Computed values

According to TM, LaYGa<sub>2</sub>In<sub>2</sub> (No. 164) (remark: doubtful: it includes the strain energy of another functional's geometry) has an E<sub>f</sub> of -0.60 eV/atom.

According to HSE06, magnesium orthogermanate (No. 74) has an average electron effective mass of 0.34 mₑ.

According to MACE-MPA-0 (machine-learned potential), Eu<sub>3</sub>Mg<sub>2</sub>Cu<sub>2</sub>P<sub>4</sub> (No. 164) has a volume of 20.6 Å^3/atom.

According to WC, Co5Al4Pb (P4/mmm) has a density of states within about 0.2 eV of the Fermi energy of 0.565 states/eV per atom.